DFT results

Calculations on hexagonal SiC (4H, P6₃mc) with 1.0×10²¹ N atoms/cm³ occupying 2.08% of the C positions (periodic array of neutral dopants, site beside 4 Si (quasi-cubic), at the undoped r2SCAN lattice, site symmetry 3m, no spin-orbit coupling) with DFT-r2SCAN (remark: not checked against measurements; another form is close in energy, and other methods may prefer it) yield a shift of the valence band edge on doping (aligned at the host's cores) of -0.044 eV, a spectral weight kept by the valence band edge of 98 %, a share of the valence band edge on N of 0.7 %, a shift of the conduction band edge on doping (aligned at the host's cores) of -0.086 eV, a spectral weight kept by the conduction band edge of 99 % and a share of the conduction band edge on N of 2.0 %.
With r2SCAN+rVV10, we obtain for the reaction C4H12NOSi* + H* → C4H13NOSi at a full inhibitor layer of bis(dimethylamino)dimethylsilane (bound by SiMe2(NMe2)2 + H* → SiC4H12N* + C2H7N; 0.7 per nm²) on methyl-terminated amorphous SiO2 with residual OH (2.8 Si-CH3 and 1.4 OH per nm²), a model of SiOCH (1.45 nm² cell) (remark: this method missed its lab check on layers' densities and losses; from a constrained structure, not a true saddle; one patch of a glass that a learned potential made; the products lie above the transition state; the saddle may be that of another motion; the slab may have a lower form) an activation barrier of 5.81 eV.
With transition-state theory on r2SCAN+rVV10, we obtain for (cyclopentadienyl)trimethoxohafnium adsorbed on Cu2O(100) with 5.6 bridging OH per nm² (a model of copper's native oxide) (1.43 nm² cell, gas at 10 Pa) (remark: not checked against measurements) a log10 of the equilibrium fractional coverage by the intact molecule, ignoring reactions (250 °C) of -5.2.
With LAK on r2SCAN geometries, we obtain for an O atom (bonded to 2 In and 1 Ga; 3.82 Å from the defect) at interstitial H (charge -1; as a hydroxyl; nearest metals Zn at 2.3 Å, Zn at 2.6 Å, In at 2.9 Å, In at 3.0 Å and In at 3.3 Å) in amorphous InGaZnO4 of low density (5.24 g/cm³) (remark: such values missed their lab check; a learned potential made the glass; metals trap two of the electrons, and in HSE06 such forms are almost never as stable as charge +1) a quadrupole coupling C_Q of ¹⁷O of 3.85 MHz.